DFT results

Calculations on C15H10BF2NO [P-1] with r²SCAN+rVV10 shifted to the HSE06 gap yield a long-wavelength limit of the optical refractive index n_∞ of 1.95, an optical permittivity ε_opt of 3.80, a refractive index at 589 nm of 2.09, a birefringence Δn at long wavelengths of 0.741, a birefringence at a wavelength of 589 nm of 0.968 and an Abbe's number of 6.6. Calculations on Al2Cu4MnTi [No. 123] with r2SCAN meta-GGA yield a 450 nm reflectance of 48 %, a 550 nm reflectance of 45 %, a 633 nm reflectance of 47 % and a 650 nm reflectance of 48 %.